Computed values

## wurtzite Zn0.67Mg0.33O with substitutional Li on 8.33% of cations, charge-compensated by O vacancies on 4.17% of the O sublattice, stress-free, single Zn28Mg16Li4O46 special quasirandom structure, collective polarization reversal through the hexagonal-BN-like intermediate
HSE06 on r²SCAN+rVV10 geometries results
remark: not checked against measurements
ΔE_sw (switching barrier): 53.0 meV per formula unit

## a-In–Ga–Zn–O with cation ratio In:Ga:Zn = 1:2:1, In atom (bonded to 5 O; 3.24 Å from the defect) at interstitial H (charge -1; as H on metal; nearest metals In at 1.7 Å, Ga at 2.5 Å, Ga at 3.1 Å, Ga at 3.1 Å and In at 3.2 Å)
LAK on r²SCAN geometries results
remark: such values missed their lab check, which had only other elements; a learned potential made the glass; usually not the lowest form at this charge
C_Q (e²qQ/h) of ¹¹⁵In: -153 MHz

## (101) surface of α-cristobalite SiO2 with 4.9 Q³ silanols/nm², band of the O-H stretch of OH bonded to Hf (mixed with the O-H stretch of OH bonded to Hf and In; one mode per cell) at the reacting site after the step Hf-O-H* + InMe3 → Hf-O-InMe2* + CH4 (earlier: HfCl4 binds at O-H and loses Cl as HCl, then H2O replaces the grafted group's Cl with OH, releasing HCl (three times)), in-plane cell area of 1.6 nm²
rev-vdW-DF2 results
remark: the product may have lower forms
average length of the stretching bonds: 0.969 angstrom

## reaction HCOOH* → HCO* + OH* on Ru(0001) precovered with 2.9 tmm per nm², 1.02 nm² cell, tmm: trimethylenemethane
r²SCAN+rVV10//rev-vdW-DF2 results
remark: the same calculation in rev-vdW-DF2 missed its lab check on clean surfaces' barriers; an adsorbed state may be short-lived
reverse activation energy relative to the separately adsorbed products: 0.51 eV

## gas-phase dissociation Mo(CO)4(py)⁺ → Mo(CO)3(py) + CO⁺, py: pyridine
ωB97M-V//ωB97X-D3(BJ) results
remark: not checked against measurements; far from the other functionals
dissociation energy D_0: 8.92 eV

## tetragonal Ti2N (dititanium nitride) (#136), rhenium impurity atoms dissolved, Δμ_i ≤ 0 and vacancy E_f ≥ 0 as the only bounds on the rich limits, no limits from other compounds
PBEsol on r²SCAN geometries results
remark: not checked against measurements; a lower, disordered structure isn't counted; this route is in doubt
Ti-rich equilibrium activation enthalpy of interstitial diffusion, with its most stable site as the zero of energy: 4.44 eV
N-rich equilibrium activation enthalpy of interstitial diffusion, with its most stable site as the zero of energy: 6.65 eV

## monolayer MoSe2 with an adsorbed Sn_3 cluster, no reaction with the surface
r²SCAN+rVV10 results
remark: this method missed its lab check
flat-lying to heaped or upright conversion energy: 0.31 eV

## a-In–Ga–Zn–O with cation ratio In:Ga:Zn = 10:1:1, H atom (of a hydroxyl; nearest O at 0.983 and 1.89 Å; its O has In at 2.25 Å (which has 6 O), In at 2.27 Å (6 O), In at 2.28 Å (6 O)) at interstitial H (charge +1; as a hydroxyl; nearest metals In at 2.8 Å, In at 2.9 Å, In at 2.9 Å, In at 3.0 Å and In at 3.0 Å)
HSE06 on r²SCAN geometries results
remark: such values missed their lab check, which had only other elements; a learned potential made the glass; includes a lasting rearrangement of the glass
C_Q(²H): 0.243 MHz
EFG tensor asymmetry: 0.00

## adsorbate-free rutile-type SnO2(110), ordered monolayer of the alcohol C4H10O (R-OH → RO* + H*, R = butyl, H* on a surface anion), 4.66 molecules/nm², 2 per cell
rev-vdW-DF2 results
remark: not checked against measurements; sensitive to the slab's thickness; protons moved, so the layer isn't quite the equation's product
monolayer formation energy per molecule from the uncoated substrate and the vapor (negative values favorable): -1.69 eV
SAM formation energy per area vs the unfunctionalized surface and gas-phase precursor (favorable when negative): -7.9 eV/nm²

## 6-coordinate surface site on α-AlF3(01-12), reaction Al* + 3 F* + 3 Ga(NMe2)3(g) → Al vacancy + Al(NMe2)3(g) + 3 GaF(NMe2)2(g) at a top Al atom (originally bonded to 6 F), surface area of 1.92 nm² per cell
r²SCAN+rVV10 results
remark: this method missed its lab check on which materials etch
ΔE_overall per atom removed: 6.73 eV

## a-In–Ga–Zn–O with cation ratio In:Ga:Zn = 1:4:1, H atom (neighbours Ga at 1.64 Å (which has 3 O), In at 2.20 Å (5 O); nearest O at 2.59 and 2.75 Å) at an O vacancy holding one H (charge 0; as H on metal; the missing O was bonded to 1 In and 2 Ga; nearest metals Ga at 1.7 Å, Ga at 1.9 Å, In at 2.4 Å, Ga at 3.4 Å and Zn at 3.5 Å)
HSE06 on r²SCAN geometries results
remark: not checked against measurements; a learned potential made the glass; it may ionize in a larger cell; this form is never the stable one in HSE06
¹H isotropic hyperfine coupling constant: 98 MHz
¹H hyperfine coupling tensor principal component (smallest in magnitude): 92.0 MHz
middle eigenvalue of the ¹H hyperfine matrix (ordered by magnitude): 94.0 MHz
largest-magnitude principal value of the ¹H hyperfine tensor: 110 MHz

## P vacancy near the interface of Al2O3 on InP(001) with In surface termination, 1.9 Å into the InP from interface 2, the lower cation-terminated (001) face of InP against Al2O3, at a site bonded to 4 In
TASK results
remark: one site in one model; one charge is only metastable; includes a wider rearrangement of the stack; the same calculation in HSE06 missed its lab check
E_t − E_v (0/-1), InP: 2.05 eV
E_t − E_v (0/-3), InP: 1.80 eV

## pre-reaction complex of the gas-phase oxidative addition Co(CO)3 + HBr → CoHBr(CO)3, spin-1/2 state
PW6B95-D3(BJ)//ωB97X-D3(BJ) results
remark: not checked against measurements
ΔH(298 K) relative to separated reactants: -16.4 kJ mol⁻¹

## bilayer of GaSe-type Ga2SSe (S-Ga-Ga-Se from the bottom) on PtSe2 in AbC CbbC stacking, stacking listed bottom to top, anions in uppercase, layers strained to a common in-plane lattice constant
DFT (LDA) results
remark: not checked against measurements
energy relative to AbC AccA stacking: 73.00 meV per unit cell
interlayer gap Δz between the interfacial atomic planes: 3.741 angstrom
electrostatic potential offset between vacuum plateaus (top minus bottom): 285.7 mV

## amorphous In-Ga-Zn oxide (In:Ga:Zn = 5:1:3), In atom (with a share of the trapped electrons; neighbours O at 2.14, 2.23, 2.23 and 2.32 Å; nearest metal In at 2.97 Å; 1.98 Å from the defect) at an O vacancy holding one H (charge -1; as H on metal; the missing O was bonded to 3 In and 1 Zn; nearest metals In at 1.6 Å, In at 2.0 Å, Zn at 2.1 Å, In at 2.7 Å and In at 3.4 Å)
DFT (r2SCAN) results
remark: not checked against measurements; a learned potential made the glass; it may ionize in a larger cell; metals trap two of the electrons, and in HSE06 such forms are almost never as stable as charge +1; without the cell's charged background, about 0.2 eV higher per unit of positive charge; with the core hole its sign may differ
initial-state contribution to the In 1s binding energy shift from the average over In atoms in the defect-free film: 0.60 eV
initial-state In 1s core-level binding energy shift relative to the same atom in the defect-free structure: 0.44 eV

## tetragonal barium titanium oxide (#99), Ir_Ba
DFT (r2SCAN) results
remark: the perfect host is probably unstable at 0 K
QTAIM charge of the Ir atom with the defect in the -1 charge state: 0.61 e

## fluorinated α-Al2O3(0001), with 15.3 bridging F per nm², then modified (O replaced by 2 F: 0.7 per nm²), recoil ejection of AlF from the surface, collective outward surface-normal recoil of 13.75 eV on AlF with its co-shared ligands, 2 Al-O, 3 Al-F and 1 F-Al substrate bonds, Al 3.50 Å below the highest atom, 1.37 nm² cell, 0 K, one trajectory, ejecta = kicked atoms and ligands that came along, less those that separated
r²SCAN molecular dynamics results
remark: may be off, as the trajectory didn't conserve energy well
μ of the departing fragment within its integration spheres at 81.6 fs: 0.00 μB
μ of the departing fragment within its integration spheres at 102.02 fs: 0.00 μB
μ of the departing fragment within its integration spheres at 131.64 fs: 0.00 μB
μ of the departing fragment within its integration spheres at 165.58 fs: 0.00 μB
μ of the departing fragment within its integration spheres at 365.52 fs: 0.00 μB

## SiH2(NHtBu)2 adsorbed on fluorinated bixbyite Y2O3(111), with 3.1 bridging F per nm², coverage 0.52 per nm², intact
HSE06-D3//r²SCAN+rVV10 results
remark: not checked against measurements
E_ads (negative for stable adsorption): -2.48 eV

## H-free a-SiO_xC_y with 9 at.% C (cell composition Si42C10O64), reaction Si-O + H2S → Si-SH + H-O of one molecule with one Si-O bond, in the pre-reaction complex at one 1.68 Å bond selected for its low-energy transition state, attacked Si coordinated to 3 O and 1 C, leaving O to 2 Si at 125° to that bond
r²SCAN+rVV10 results
remark: the glass is a bond-switching model
Bader charge on Si at the site of attack: 3.14 e
partial charge (Bader) on the leaving O: -1.62 e
Bader charge of the sulfur from the molecule: 0.08 e
Bader charge q(H) of the transferred atom: -0.02 e

## cubic Ni3Si (trinickel silicide) (#221), He bound to the Si vacancy, helium with 12 Ni in its first coordination shell
DFT (r2SCAN) results
energy quantum of the softest of the three localised helium vibrations with the host held fixed: 49 meV
second-lowest of the three local vibrational mode energies of He (host atoms fixed): 49 meV
ħω_max of the three He modes (fixed host): 49 meV

## MgO (Fm-3m), Os on Mg's site, charge +3, spin 3/2, about Oh symmetry, nucleus: O with 1 Os at 1.96 Å and 5 Mg at 2.17 to 2.33 Å, 1.96 Å from the atom with the most spin, mean of 6 alike
r²SCAN on HSE06 geometries results
oxygen-17 quadrupole coupling constant (QCC): -3.91 MHz
Voronoi atomic spin population ρ: 0.152 electrons

## tetragonal Mo2N (dimolybdenum nitride) (#141), substrate-free layer, 0.85 nm thick, parallel to the (100) plane, 4-atomic-layer film with current flowing along [010] at 300 K
PBEsol on rescaled r²SCAN geometries results
remark: not checked against measurements
ballistic conductance per unit width for a Fermi level shift of -0.2 eV: 8.83 G₀/nm
ballistic conductance per unit width for a Fermi level shift of -0.1 eV: 6.84 G₀/nm
ballistic conductance per unit width for a Fermi level shift of +0.1 eV: 6.67 G₀/nm
ballistic conductance per unit width for a Fermi level shift of +0.2 eV: 7.24 G₀/nm

## CN/NiAl(100) adlayer system with Al termination, in-plane cell area 1.0 nm²
r²SCAN+rVV10//rev-vdW-DF2 results
remark: not checked against measurements; the surface itself rearranges; at best metastable in rev-vdW-DF2
mean energy of formation per adspecies at a surface density of 10.0 nm⁻², relative to CH4(g), NH3(g) and H2(g): 2.61 eV
mean energy of formation per adspecies at a surface density of 12.1 nm⁻², relative to CH4(g), NH3(g) and H2(g): 2.96 eV

## TiCpCl3 adsorbed on Si-terminated C54-TiSi2(111) precovered with 8.8 Si per nm², 1.82 nm² cell
optB88-vdW//rev-vdW-DF2 results
remark: the same calculation in rev-vdW-DF2 missed its lab check on clean surfaces; the search may have missed a lower arrangement of the layer
adsorption energy (negative values indicate binding): -0.82 eV

## Si (elemental silicon), silicon vacancies, in the q = +2 charge state
r²SCAN + T-matrix results
remark: not checked against measurements; the change in the bonds probably reaches beyond the atoms calculated; a lower structure may have been missed; this charge state may not be the stable one; rough, as an atom is too loosely held to be harmonic; sensitive to a small gap between the defect's levels
ν_res, lowest resonant scattering frequency of phonons, sharp or broad, from phase shifts: 2.3 THz

## cubic Al3Sc (scandium trialuminide) (#221), random substitution of aluminum by copper, concentration 16% on the aluminum sublattice, 12.0 per 100 sites overall
DFT-PBEsol results
typical spacing from one copper atom to the closest other copper atom: 2.88 angstrom
typical interatomic distance from copper to the closest scandium atom: 2.85 angstrom
typical interatomic distance from copper to the closest aluminum atom: 2.73 angstrom
typical spacing from one scandium atom to the closest other scandium atom: 3.99 angstrom
typical interatomic distance from scandium to the closest aluminum atom: 2.82 angstrom
typical spacing from one aluminum atom to the closest other aluminum atom: 2.80 angstrom

## a Si dangling bond (backed by two N and one O) with added NH2 near the interface of Si2N2O on Si(001), 3.4 Å into the amorphous Si2N2O from interface 2
hybrid DFT (HSE06) results
remark: one site in one model; the site was built around H, so may be tight; a lower structure may be missing; the passivant also bonds to other atoms; not checked against measurements
E_B vs. free NH2 radical, positive if bound, constant charge 0: 3.45 eV
energy released on binding a free NH2 radical, E_F at the VBM of Si: 1.66 eV
ΔE_b (positive if bound) vs. free •NH2, E_F = (E_VBM + E_CBM)/2 of Si: 2.22 eV
energy released on binding a free NH2 radical, Fermi level at the conduction band minimum of Si: 2.79 eV

## F_i near the a-HfO2/a-InGaZnO4 interface, 5.0 Å into the amorphous InGaZnO4 from interface 2, bonded to 1 In + 1 Zn at charge -1
hybrid DFT (HSE06) results
remark: one site in one model; shallow levels aren't counted
stable charge state q for any E_F in the a-InGaZnO4 gap: -1 e

## HfO2 with the monoclinic P21/c structure and dual cation substitution by Al (9.38%) and V (9.38%), no applied stress, one SQS realization with cell contents Hf26Al3V3O64
r²SCAN+rVV10 results
⟨ε^S⟩, static relative permittivity: 19.9
lowest principal static κ at fixed strain: 15.5
middle principal static relative permittivity at fixed strain: 21.1
highest principal component of the static clamped-strain permittivity: 23.1

## Hf0.5Zr0.5O2/SiO2 bilayer on (001) silicon, O atom (bonded to 2 Si at 1.61 to 1.70 Å with an angle of 160°; 1.7 Å from the defect's centre; at the Si/SiO2 interface at the channel's lower face) at a Si dangling bond (backed by two Si and one O) (charge -1; 0.1 Å into the Si from the Si/SiO2 interface at the channel's lower face) in a stack
hybrid DFT (HSE06) results
remark: one small model of the interface
IAO partial charge on O in the ground state: -0.90 e

## Ge-Ge bond of the germanium cluster model GeH2(OH)-GeH3 undergoing oxidation by peroxyacetic acid plus HF in aqueous solution, 3 additional explicit water molecules, 1 M preassociated etchant, stepwise oxidation
ωB97M-V/C-PCM//B3LYP-D4 results
remark: this method missed its lab check; the change with temperature is unreliable; probably too high, as this functional overestimates saddles with a long O-O bond; ωB97M-V's barriers for Ge and SiGe are far above those from measured etch rates
log10 of the pseudo-first-order Eyring rate constant per bond in s⁻¹ at 80 °C and 1 mol/L preassociated etchant: -4.7

## single oxygen vacancy near the interface between (100)-oriented orthorhombic Hf0.5Zr0.5O2 and the amorphous Al2O3 beneath it, at a depth of 2.9 Å in amorphous Al2O3 from interface 2, 3-fold coordinated by Al
HISS results
remark: one site in one model; a lower structure may be missing; the same calculation in HSE06 missed its lab check
effective correlation energy U_eff at charge state +1: -1.83 eV